First-principles data

When an In atom (bonded to 6 O at 2.08 to 2.26 Å) in In-Zn-O in the amorphous phase (In:Zn at. ratio 5:1) (non-defective cell, melt-quench realization 7) is calculated with r2SCAN meta-GGA (remark: such values missed their lab check, which had only other elements; a learned potential made the glass), the nuclear quadrupole interaction constant C_Q(¹¹⁵In) is -160 MHz and the quadrupolar asymmetry parameter ηQ is 0.39.

When one adsorbed Pt atom on a (0001)-oriented Ti substrate compressed by 3% along both in-plane directions is calculated with DFT (PBEsol) (remark: the same calculation in r2SCAN+rVV10 missed its lab check on metal adatoms; probably depends on the cell's size; the program warned about an electronic state; the clean slab's structure differs between functionals), the Ead, free-atom reference (negative for exothermic adsorption) is -7.947 eV.